Task: estimate the rev-vdW-DF2 result for the band of the Si-O stretch of OH bonded to Si (mixed with the motion of the slab's own bonds; bend of OH bonded to Si; the higher in wavenumber of 2 such; one mode per cell) at the reacting site after the step O-H* + HfCl4 → O-HfCl3* + HCl on low-cristobalite SiO2(101) (single-silanol coverage: 4.9 nm⁻²) (1.6 nm² per periodic cell) (remark: such values missed their lab check in r2SCAN+rVV10; the product may have lower forms).
Answer: harmonic frequency 946 cm^-1

Task: estimate the PBEsol at r²SCAN's lattice result for a vacancy–H defect pair (v_O–H_i) in sinoite (disilicon dinitride oxide) (charge +1, Cs symmetry, local vibrational mode: the highest of 2) (remark: the H fills the vacancy; rough, as the stretch pulls hard on its neighbours).
Answer: harmonic vibrational frequency 1590 cm^-1